Computed values

Crystal & Space group & System & Functional & Remark & Result \\
\hline
Ge$_2$STe & Pm & - & PBE & - & shortest distance from Ge to its first shell of neighbours 2.436 Å; longest distance from Ge to its first shell of neighbours 2.546 Å \\
Sn2Si4C3Ge3 & P3m1 & +2.4% biaxial strain in the (0001) plane & rev-vdW-DF2 & doubtful & shortest distance from Ge to its first shell of neighbours 2.291 Å \\
GeSi$_2$O$_6$ & C2 & -2.4% [001] uniaxial strain & PBE & doubtful & shortest distance from Ge to its first shell of neighbours 1.751 Å; longest distance from Ge to its first shell of neighbours 1.753 Å \\
Sn3Ge3N8 & Pm & - & PBEsol & - & shortest distance from Ge to its first shell of neighbours 1.829 Å; longest distance from Ge to its first shell of neighbours 1.907 Å \\
Si$_6$Ge$_3$CSn$_2$ & Cm & - & r2SCAN & - & shortest distance from Ge to its first shell of neighbours 2.053 Å; longest distance from Ge to its first shell of neighbours 2.429 Å \\
IrCoGeSi & P21 & - & PBE & - & shortest distance from Ge to its first shell of neighbours 2.374 Å; longest distance from Ge to its first shell of neighbours 3.005 Å \\
Ta$_5$Nb$_5$Ge$_6$ & Cm & - & PBEsol & - & shortest distance from Ge to its first shell of neighbours 2.542 Å; longest distance from Ge to its first shell of neighbours 2.994 Å \\
Y$_2$GeSiO$_7$ & C2/m & - & PBEsol & - & shortest distance from Ge to its first shell of neighbours 1.736 Å; longest distance from Ge to its first shell of neighbours 1.754 Å \\
Ti3MoSi3Ge & Pm & - & r2SCAN & - & shortest distance from Ge to its first shell of neighbours 2.611 Å; longest distance from Ge to its first shell of neighbours 2.926 Å \\
Sn$_2$Ge$_5$Se$_7$ & C2/m & - & PBEsol & - & shortest distance from Ge to its first shell of neighbours 2.697 Å; longest distance from Ge to its first shell of neighbours 2.944 Å \\
SnGeO4 & P2/c & - & PBE & - & shortest distance from Ge to its first shell of neighbours 1.885 Å; longest distance from Ge to its first shell of neighbours 1.961 Å \\
Ge3SiO8 & C2/m & - & r2SCAN & - & shortest distance from Ge to its first shell of neighbours 1.853 Å; longest distance from Ge to its first shell of neighbours 1.915 Å \\
SnGeSi6 & Cm & - & PBE & - & shortest distance from Ge to its first shell of neighbours 2.390 Å; longest distance from Ge to its first shell of neighbours 2.449 Å \\
ZrTi$_3$Si$_2$Ge$_2$ & Pm & - & r2SCAN & - & shortest distance from Ge to its first shell of neighbours 2.465 Å; longest distance from Ge to its first shell of neighbours 2.875 Å \\
PbGe5 & C2/m & - & PBE & - & shortest distance from Ge to its first shell of neighbours 2.454 Å; longest distance from Ge to its first shell of neighbours 2.719 Å \\
Ni$_4$SiGe$_3$ & Pm & - & PBE & - & shortest distance from Ge to its first shell of neighbours 2.348 Å; longest distance from Ge to its first shell of neighbours 2.846 Å \\